Computed values

crystal; symmetry; case; method; remark; result
isolated system of one neutral potassium atom and one neutral manganese atom; -; lowest electronic state identified; scalar-relativistic r2SCAN; -; "highest occupied molecular orbital (HOMO) energy at r = 1.8 Å -2.96 eV; highest occupied molecular orbital (HOMO) energy at r = 2 Å -2.71 eV; highest occupied molecular orbital (HOMO) energy at r = 2.2 Å -2.40 eV; highest occupied molecular orbital (HOMO) energy at r = 2.4 Å -2.14 eV; highest occupied molecular orbital (HOMO) energy at r = 2.6 Å -1.96 eV; highest occupied molecular orbital (HOMO) energy at r = 2.8 Å -1.83 eV"
clean (110)-oriented RuAl surface; -; "surface Al atom (bonded to 6 Ru and 4 Al, and to Cl and P of the adsorbate; level with the adsorbate-free surface's top heavy atom; one of 2 alike) beside reacted PCl3 (split into P (on Al and Ru) and 3 × Cl (on Al and Ru)), surface coverage 1.00 nm⁻²"; r2SCAN+rVV10; other products may be lower; "length of the shortest aluminum–ruthenium bond 2.50 Å; length of the longest aluminum–ruthenium bond 2.65 Å; smallest bond length d(Al–Al) 2.91 Å; longest Al–Al bond 2.99 Å; Al(surface)-Cl(adsorbate) bond distance 2.36 Å; Al(surface)-P(adsorbate) bond distance 2.66 Å"
disordered RuO2 layer on Ru(0001), with 3.8 OH per nm² (a model of ruthenium's native oxide); -; reaction O-H* + RuO4 → O-RuO3(OH)*, cell footprint 1.57 nm²; r2SCAN+rVV10; "not checked against measurements; its electronic state is in doubt; one patch of a glass that a learned potential made; other bonds change too"; ΔE, separated reactants → adsorbed products, annealed surface -3.05 eV
wurtzite gallium mononitride; -; gallium on the nitrogen site (GaN), charge -1, spin 1/2, about Cs symmetry, nucleus: Ga with 4 N at 1.91 to 1.95 Å, 4.94 Å from the atom with the most spin, mean of 2 alike; r2SCAN on HSE06 geometries; -; "⁶⁹Ga quadrupolar coupling constant C_Q 6.01 MHz; N↑ − N↓ in the atom's Voronoi cell 0.006 electrons"
Ge(111), with one H on each top Ge atom; -; etch step (*Ge)SiHF2 + HCl(g) → *GeH + SiHClF2(g) (HCl breaking the last Si-Ge back bond), 1.25 nm² cell; HSE06-D3(BJ)//r2SCAN+rVV10; its k-points omit Γ, so the gap may be too wide; lowest unoccupied eigenvalue of the reacted slab, referenced to the vacuum level, with no gas-phase products present -3.05 eV
non-crystalline In–Ga–Zn oxide with [In]:[Ga]:[Zn] = 5:1:3; -; "O atom (neighbours In at 2.09 Å (which has 5 O), In at 2.11 Å (5 O), In at 2.15 Å (5 O); 1.93 Å from the defect) at an O vacancy (charge +2; the missing O was bonded to 4 In; nearest metals In at 2.1 Å, In at 2.4 Å, In at 2.5 Å, In at 2.6 Å and Zn at 3.7 Å)"; DFT (r2SCAN); "not checked against measurements; a learned potential made the glass; without the cell's charged background, about 0.2 eV higher per unit of positive charge; with the core hole its sign may differ"; "O 1s BE shift (initial state only) vs. mean O BE of the defect-free film 0.25 eV; defect-induced initial-state shift in the O 1s binding energy of the same atom 0.77 eV"
gas-phase dissociative electron attachment e⁻ + NiF(dmamp) → NiF + dmamp⁻; -; dmamp: 1-dimethylamino-2-methyl-2-propoxo; PBE0-D3(BJ)//ωB97X-D3(BJ); not checked against measurements; 0 K thermochemical limit for the reaction 2.80 eV
O-vacancy defect in a-In-Ga-Zn-O of metal composition In:Ga:Zn = 2:1:2 (atomic); -; N = 161 atoms, sample 3; DD-PBE0 + transition-state theory with r2SCAN prefactors; "a learned potential made the glass; not checked against measurements"; "defect diffusivity at 100 °C in charge state +2, as log10(D in cm²/s) -20.2; defect diffusivity at 200 °C in charge state +2, as log10(D in cm²/s) -16.3; defect diffusivity at 300 °C in charge state +2, as log10(D in cm²/s) -13.7; defect diffusivity at 400 °C in charge state +2, as log10(D in cm²/s) -12.0"
O interstitial in amorphous In-Ga-Zn-O (In:Ga:Zn = 3:2:1); -; peroxo site, q = 0 geometry: d(O–Ga) = 1.86 Å, d(O–In) = 2.18 Å, d(O′–Ga) = 2.16 Å, d(O′–In) = 2.17 Å, E_F = E_C, vs. ½O2; hybrid DFT (HSE06); "a learned potential made the glass; not checked against measurements, and a related check on crystals missed; one site in one model"; "defect formation energy E^f[X^q] for q = 0 0.59 eV; defect formation energy E^f[X^q] for q = -2 -0.55 eV"
gaseous 1-methoxy-2-methyl-2-propanol (Hmmp); -; "C atom (bonded to 3 H and C; one of 2 alike), single molecule in vacuum"; r2SCAN+rVV10; -; "length of the C–H bond 1.09 Å; C–C bond length 1.53 Å"
monoclinic zirconium oxide; P21/c; fluorine–hydrogen complex (F_i–H_i), charge +1, spin 1/2, about C1 symmetry, nucleus: F with 2 O at 2.14 to 2.31 Å and 3 Zr at 2.25 to 2.47 Å, part of the defect, 2.14 Å from the atom with the most spin; hybrid DFT (HSE06); -; "N↑ − N↓ in the atom's Voronoi cell 0.076 electrons; s-projected spin magnetization within the atom's PAW sphere 0.004 electrons; p-projected spin magnetization within the atom's PAW sphere 0.070 electrons"
bare amorphous InGaZnO4; -; "C atom (bonded to 3 H and C; 0.2 Å above the adsorbate-free surface's top heavy atom; one of 2 alike) of intact adsorbed InEt3, coverage 0.86 per nm²"; r2SCAN+rVV10; "one small patch, and a learned potential made the glass; at best metastable, as a reacted form is lower"; "length of the C–H bond 1.10 Å; C–C bond length 1.53 Å"